According to HSE, substitutional vanadium on the tin site in HfSnS₂Se₂ (No. 156) (1 of 4 replaced) has a computed widest gap near the Fermi level of 0.399 eV and a computed gap between filled and empty levels of 0.000 eV.
At the r2SCAN+rVV10 level, Th₃Rh₃Al₂Ga (No. 38) shows a density of states within about 0.4 eV of the Fermi level of 0.605 states/eV per atom.
According to GGA-PBE, a neutral germanium vacancy in GeSi₅ (No. 44) (Ge-rich case, periodic cell with 30 atoms) (remark: doubtful: it includes the strain energy of another functional's geometry) has a defect formation energy of 3.4 eV.
According to PBE+D3(BJ), a sheet of Sn4S7Se (Pm) (2 layers) (remark: doubtful) has an ionization potential of 6.6 eV.
At the GGA-PBE level, the (100) surface plane of TiW₄ (No. 12) (6.5-Å-thick slab) shows a mean distance to the nearest neighbour of 2.612 Å, a distance between the film's outermost nuclei of 4.842 Å and a shortest distance between two atoms of 2.571 Å.
According to vdW-DF-cx, a neutral yttrium vacancy in YRh₃C (No. 221) (40-atom supercell, referenced to the pure elements) (remark: doubtful: it includes the strain energy of another functional's geometry) has a defect formation energy of 5.0 eV.
At the GGA-PBEsol level, the (11-20) surface plane of Ge₇C (No. 156) (7.6-Å-thick slab) shows a mean distance to the nearest neighbour of 2.264 Å, a distance between the film's outermost nuclei of 6.829 Å and a shortest distance between two atoms of 1.886 Å.
According to HSE06+D3(BJ), the (010) surface of CdZn2SSe2 (Cm) (6.1 Å film) has a computed smallest direct gap of 2.834 eV.
According to GGA-PBE, a neutral selenium vacancy (site 1 of 4) in Bi₇AsSe₄ (No. 156) (36-atom supercell, referenced to the pure elements) has a defect formation energy of 0.5 eV.
At the r2SCAN+D3(BJ) level, substitutional bismuth on the selenium site (site 3 of 4) in W₄S₃Se₄Te (No. 156) (1 of 12 replaced) shows a net spin moment of the cell of 1 μB and a largest spin moment on one atom of 0.176 μB.
According to GGA-PBE, a neutral hafnium vacancy in HfZrTiN₃ (No. 156) (supercell of 24 atoms) has a density of states within about 0.4 eV of the Fermi level of 0.317 states/eV per atom.
According to HSE06@PBE, the (100) surface of Zn5SeTe4 (I-4) (4.7 Å film) has a computed smallest direct gap of 2.789 eV.